We ran r²SCAN on a neutral lithium vacancy defect (Vac_Li) in LiEr₃Hg₂ [Cmmm] (under lithium-rich conditions) and found that its formation energy is 0.81 eV.
We ran r2SCAN+rVV10 with HSE06 band edges on arsenic replacing selenium (As_Se) in In₂TeSe₄ [I4/m] and found that its transition level above valence band (0/-1) is 0.69 eV and its transition level below conduction band (0/-1) is 1.36 eV.
When the (0 0 1) face of Zr₆GaC₄ [Cmcm] (terminated by ZrGa over Zr) is calculated with r²SCAN, the work function is 3.88 eV.
We ran r2SCAN with HSE06 band edges on O on F's site in Rb2MoO2F4 [Ama2] (site 4b at 0.25 0.02 0.46, in the growth that favours it most) (remark: further charges may be stable) and found that its formation energy with Fermi level in mid gap is 1.39 eV.
When the (1 0 0) face of Pd₂ZrGa [Fm3̄m] (terminated by 2 Pd over ZrGa) is calculated with r²SCAN, the work function is 4.53 eV.
When the (011̄2) face of Mg₅Ta₃N₈ [R3̄m] (terminated by Mg₂Ta₂N₄ over Mg₃TaN₄) is calculated with r²SCAN, the work function is 2.58 eV.
When U2O2IBr [P4mm] is calculated with r2SCAN+rVV10, the formation energy is -2.60 eV per atom.
When a single Cu ↔ Ge site swap in La₃CuGeS₇ [P6₃] (charge: 0) is calculated with r²SCAN, the energy to exchange two nearby atoms is 2.77 eV.